First-principles data

Crystal  Case  Method  Remark  Transition level above valence band of orthorhombic HfO2 (+2/+1) [eV]  Transition level above valence band of orthorhombic HfO2 (+1/0) [eV]  Transition level above valence band of orthorhombic HfO2 (0/-1) [eV]
an O vacancy with added Cl near the interface of orthorhombic HfO2(100) on amorphous SiO2  0.3 Å into the orthorhombic HfO2 from interface 1  r2SCAN meta-GGA  one site in one model; a metastable level in HSE06; includes a wider rearrangement of the stack; the same calculation in HSE06 missed its lab check  0.12  4.22  2.83